Computed values

Task: estimate the r2SCAN meta-GGA result for orthorhombic Fe5CoMn6 in Immm.
Answer: density of states within about 0.4 eV of the Fermi level 0.720 states/eV per atom, spin polarisation near the Fermi level -57.18 % and largest spin moment on one atom 3.717 μB

Q: What does r2SCAN meta-GGA give for tetragonal Mg2Hf2Nb in I4/mmm?
A: The density is 7.745 g/cm³, the mean distance to the nearest neighbour is 3.018 Å, the lattice constant a is 3.018 Å, the lattice constant c is 23.47 Å and the mean distance from the Nb site to its 12 nearest neighbours is 3.034 Å.

Task: estimate the r2SCAN meta-GGA result for MgRhCo2C in P4/mmm (+0.75% biaxial strain in the (001) plane) (remark: doubtful).
Answer: volume 11.8 Å³/atom

Task: estimate the DFT (PBEsol) result for Hg4CdS3Se2 in R3m.
Answer: energy of formation -0.15 eV/atom